Task: estimate the MACE-MPA-0 (machine-learned potential) result for rhombohedral As1 Bi2 Se1 (#166) (remark: doubtful: it relaxed to a cell whose proportions differ from the given one's by over 8%).
Answer: lowest ω_opt(Γ) (< 0 if imaginary) -48.39 cm⁻¹

Q: What does PET-OMat-S (machine-learned potential) give for rhombohedral Fe3Ga2 intermetallic (#166)?
A: The lowest ω_opt(Γ) (< 0 if imaginary) is 144.6 cm⁻¹.

Task: estimate the PBEsol result for monoclinic Sr3NiAg intermetallic (#12).
Answer: lowest ω_opt(Γ) (< 0 if imaginary) 15.77 cm⁻¹

Task: estimate the PBEsol result for LaZrTe3 (C2/m).
Answer: lowest ω_opt(Γ) (< 0 if imaginary) 62.91 cm⁻¹

Q: What does PET-OMat-S (machine-learned potential) give for Pd6Al5 (Immm)?
A: The lowest ω_opt(Γ) (< 0 if imaginary) is 73.11 cm⁻¹.

Task: estimate the PBEsol result for NbWMo2C2 (P21).
Answer: lowest ω_opt(Γ) (< 0 if imaginary) 123.0 cm⁻¹

Q: What does PET-OMat-S (machine-learned potential) give for monoclinic Pt3Pd7 intermetallic (#12)?
A: The lowest ω_opt(Γ) (< 0 if imaginary) is 65.04 cm⁻¹.

Q: What does PET-OMat-S (machine-learned potential) give for orthorhombic HfZn2Ga2 intermetallic (#63)?
A: The lowest ω_opt(Γ) (< 0 if imaginary) is 64.37 cm⁻¹.

Task: estimate the PBEsol result for LaRhPdSbAs (P4/nmm).
Answer: lowest ω_opt(Γ) (< 0 if imaginary) 44.15 cm⁻¹

Task: estimate the PBEsol result for tetragonal Ti2NbRu3 intermetallic (#123).
Answer: lowest ω_opt(Γ) (< 0 if imaginary) 105.8 cm⁻¹

Task: estimate the PET-MAD-S 1.6 (machine-learned potential) result for orthorhombic Mg3RhGa2 intermetallic (#71) (remark: doubtful: it relaxed to a cell whose proportions differ from the given one's by over 8%).
Answer: lowest ω_opt(Γ) (< 0 if imaginary) 55.48 cm⁻¹

Task: estimate the MACE-MPA-0 (machine-learned potential) result for tetragonal NbFe4Pt5 intermetallic (#123).
Answer: lowest ω_opt(Γ) (< 0 if imaginary) 45.60 cm⁻¹

Q: What does PET-MAD-S 1.6 (machine-learned potential) give for orthorhombic SrCaAg3 intermetallic (#63)?
A: The lowest ω_opt(Γ) (< 0 if imaginary) is 38.82 cm⁻¹.

Q: What does PET-MAD-S 1.6 (machine-learned potential) give for monoclinic TaPd3 intermetallic (#11)?
A: The lowest ω_opt(Γ) (< 0 if imaginary) is 67.49 cm⁻¹.

Task: estimate the SevenNet-l3i5+D3(BJ) (machine-learned potential) result for KC2N5H4O6 (P1) (remark: doubtful: it relaxed to a cell whose proportions differ from the given one's by over 8%).
Answer: lowest ω_opt(Γ) (< 0 if imaginary) 57.06 cm⁻¹

Q: What does MACE-MPA-0 (machine-learned potential) give for monoclinic tungsten molybdenum carbide (W4Mo2C3) (#8)?
A: The lowest ω_opt(Γ) (< 0 if imaginary) is 91.31 cm⁻¹.

Q: What does PBEsol give for tetragonal As1 Ga1 In2 Sb2 (#119)?
A: The lowest ω_opt(Γ) (< 0 if imaginary) is 42.84 cm⁻¹.

Task: estimate the PET-OMat-S (machine-learned potential) result for monoclinic Ca3Ni2Ga4 intermetallic (#12).
Answer: lowest ω_opt(Γ) (< 0 if imaginary) 52.64 cm⁻¹

Q: What does PET-MAD-S 1.6 (machine-learned potential) give for monoclinic Pb5 S1 Te4 (#12)?
A: The lowest ω_opt(Γ) (< 0 if imaginary) is 17.55 cm⁻¹.

Q: What does MEAM (force field) give for hexagonal Pt3Al2 intermetallic (#194)?
A: The lowest ω_opt(Γ) (< 0 if imaginary) is 44.78 cm⁻¹.

Q: What does PBEsol give for tetragonal ZnIn8 intermetallic (#139)?
A: The lowest ω_opt(Γ) (< 0 if imaginary) is 24.56 cm⁻¹.

Q: What does PET-OMAD-S (machine-learned potential) give for tetragonal YAg2GaAl intermetallic (#129)?
A: The lowest ω_opt(Γ) (< 0 if imaginary) is 60.69 cm⁻¹.

Task: estimate the PBEsol result for monoclinic PdCu4 intermetallic (#12) (remark: doubtful: it relaxed to a cell whose proportions differ from the given one's by over 8%).
Answer: lowest ω_opt(Γ) (< 0 if imaginary) 148.8 cm⁻¹

Task: estimate the PET-OMat-S (machine-learned potential) result for monoclinic barium platinum arsenide (Ba2PtAs2) (#12).
Answer: lowest ω_opt(Γ) (< 0 if imaginary) 45.00 cm⁻¹

Q: What does PBEsol give for orthorhombic Y3Au2Zn3 intermetallic (#63)?
A: The lowest ω_opt(Γ) (< 0 if imaginary) is 35.84 cm⁻¹.

Q: What does PBEsol give for BaScCuTe3 (P21/m)?
A: The lowest ω_opt(Γ) (< 0 if imaginary) is 33.22 cm⁻¹.

Task: estimate the SevenNet-l3i5 (machine-learned potential) result for La4CoBi2 (I4/mmm).
Answer: lowest ω_opt(Γ) (< 0 if imaginary) 28.03 cm⁻¹

Q: What does PBEsol give for tetragonal yttrium scandium indium nitride (YScIn2N4) (#119)?
A: The lowest ω_opt(Γ) (< 0 if imaginary) is 132.2 cm⁻¹, the mean high-frequency relative permittivity is 9.656 and the static refractive index n(0) averaged over directions is 3.107.

Task: estimate the PET-OMAD-S (machine-learned potential) result for Pd8AgZn2 (C2/m).
Answer: lowest ω_opt(Γ) (< 0 if imaginary) 87.58 cm⁻¹

Q: What does MACE-MPA-0 (machine-learned potential) give for Sc2Hf2Zr (R-3m)?
A: The lowest ω_opt(Γ) (< 0 if imaginary) is 36.97 cm⁻¹.

Q: What does PET-MAD-S 1.6 (machine-learned potential) give for tetragonal Ba4SrAu5 intermetallic (#123)?
A: The lowest ω_opt(Γ) (< 0 if imaginary) is 25.11 cm⁻¹.

Task: estimate the PET-OMat-S (machine-learned potential) result for Y3Fe2B2N3 (I4/mmm).
Answer: lowest ω_opt(Γ) (< 0 if imaginary) 121.2 cm⁻¹